| Crystal | Space group | System | Theory | Remark | Result |
|---|---|---|---|---|---|
| HgTl$_2$SnI$_4$ | C2/m, #12 | Mg on the Tl site, 25% Mg | r²SCAN | - | average bond length at the dopant site (8 nearest neighbors) 3.440 angstrom |
| La$_2$FeZnC | P4/mmm, #123 | Ga on the Zn site, 16.7% Ga | r²SCAN | doubtful: the cells may be in different spin or electronic states, so their differences needn't come from the stated change | average bond length at the dopant site (8 nearest neighbors) 3.249 angstrom |
| wakefieldite (yttrium vanadate) | - | W on the Y site, 1 in 6 | PBEsol | doubtful: the result may have an error that comes from the set-up or the analysis | average bond length at the dopant site (8 nearest neighbors) 2.187 angstrom |
| Ba3Sn2O7 | P2/m | Na substituting for Ba (8-fold site), 1 in 6 | r²SCAN | doubtful: the result may have an error that comes from the set-up or the analysis | average bond length at the dopant site (8 nearest neighbors) 2.693 angstrom |
| Ca2FePbO6 | P21/c | Li substituting for Ca, 1 in 8 | HSE06 | not the ground state; doubtful: the result may have an error that comes from the set-up or the analysis | average bond length at the dopant site (8 nearest neighbors) 2.558 angstrom |
| Ba$_2$SrIn | P4/mmm, #123 | Sn on the In site, 25% Sn | r²SCAN | - | average bond length at the dopant site (8 nearest neighbors) 3.607 angstrom |
| AuAg$_5$Zn$_6$ | Cmmm, #65 | Al on the Zn site (next to 6 Ag and 2 Au), 1 in 18 | r²SCAN | - | average bond length at the dopant site (8 nearest neighbors) 2.734 angstrom; per-atom volume change ΔV/V$_0$ 0.176 % |
| indium monoantimonide-IV | Cmcm, #63 | Te on the In site (site 2 of 2), 1 in 12 | PBEsol | doubtful: the cells may differ in a second way, such as a distortion that only some of them made, so their differences needn't come from the stated change | average bond length at the dopant site (8 nearest neighbors) 3.330 angstrom |